First-principles data

K5AuO2Te (space group P4/mmm); r2SCAN; lowest zone-center optical phonon frequency (negative if imaginary): 61.31 cm⁻¹; average lattice thermal conductivity at room temperature: 1.686 W/mK; basal-plane (⊥ c) lattice thermal conductivity at room temperature: 1.626 W/mK; lattice contribution to the c-axis thermal conductivity at room temperature: 1.806 W/mK; average lattice thermal conductivity of the isotopically pure crystal at room temperature: 1.695 W/mK
Ag2SnGeAs2 (space group P1), lattice parameters set to Au2SnGeAs2 values; HSE06; calculated bandgap energy: 0.0 eV
Rb2SeCl4IBr (space group I4mm); PBEsol+D3(BJ); volume: 28 A^3/atom
YRuSi (space group P-6m2); LDA (remark: doubtful: it relaxed to a cell whose proportions differ from the given one's by over 8%); volume: 18 A^3/atom
CaLa2SnO6 (space group R3); HISS+SOC; calculated min. direct gap: 6.710 eV
MgBiO3 (space group R-3), -1% biaxial strain in the (10-10) plane; r2SCAN; lowest zone-center optical phonon frequency (negative if imaginary): 96.69 cm⁻¹
La2ZnAl3 (space group R-3m); PET-MAD-S 1.6 (machine-learned potential); C44: 38.24 GPa; Voigt-Reuss-Hill Poisson ratio ν_VRH: 0.270; vL (polycrystal): 4.285 km/s; polycrystalline transverse sound velocity: 2.406 km/s; Debye temperature from elastic constants: 284.3 K
Na2HfAs2 (space group P-3m1); PET-OMat-S (machine-learned potential); bulk modulus B: 28 GPa